Computed values

DFT-r2SCAN gives Au₅Ta (#123) a resistivity times mean free path along worst axis of 16.8 ×10⁻¹⁶ Ω m².

DFT-r2SCAN predicts that YPd8Pt4 (I4/mmm) has a resistivity times mean free path along worst axis of 14.4 ×10⁻¹⁶ Ω m².

DFT-r2SCAN predicts that CaSnSr (#194) has a resistivity times mean free path along worst axis of 154 ×10⁻¹⁶ Ω m².

DFT-r2SCAN gives B₄Ca₂Ir₄Rh (#69) a resistivity times mean free path along worst axis of 23.0 ×10⁻¹⁶ Ω m².

DFT-r2SCAN gives Al₃Zr (#59) a resistivity times mean free path along worst axis of 35.9 ×10⁻¹⁶ Ω m².

DFT-r2SCAN gives BaPtIn5 (P4/mmm) a resistivity times mean free path along worst axis of 22.5 ×10⁻¹⁶ Ω m².

DFT-r2SCAN predicts that Co₄ZnZr₅ (#123) has a resistivity times mean free path along worst axis of 104 ×10⁻¹⁶ Ω m².

r2SCAN+rVV10 predicts that CaScSb (I4/mmm) has a resistivity times mean free path along worst axis of 102 ×10⁻¹⁶ Ω m² and a spin polarisation of current of 38 %.

DFT-r2SCAN predicts that AlPt₃Sr₂Zn₄ (#115) has a resistivity times mean free path along worst axis of 33.5 ×10⁻¹⁶ Ω m².

DFT-r2SCAN gives Ir₅La₁₂Ni₂ (#12) a resistivity times mean free path along worst axis of 42.3 ×10⁻¹⁶ Ω m².

DFT-r2SCAN predicts that SrNb6Sn6 (P6/mmm) has a resistivity times mean free path along worst axis of 49.0 ×10⁻¹⁶ Ω m².

DFT-r2SCAN gives FeOTe (#65) a resistivity times mean free path along worst axis of 216 ×10⁻¹⁶ Ω m².

DFT-r2SCAN predicts that CoSi₂Tb (#63) has a resistivity times mean free path along worst axis of 34.8 ×10⁻¹⁶ Ω m².

DFT-r2SCAN predicts that LaPt₂Si (#63) has a resistivity times mean free path along worst axis of 14.9 ×10⁻¹⁶ Ω m².

DFT-r2SCAN predicts that TiRh5Al4 (P4/mmm) has a resistivity times mean free path along worst axis of 18.6 ×10⁻¹⁶ Ω m².

DFT-r2SCAN gives IrSnTi₆ (#38) a resistivity times mean free path along worst axis of 36.3 ×10⁻¹⁶ Ω m².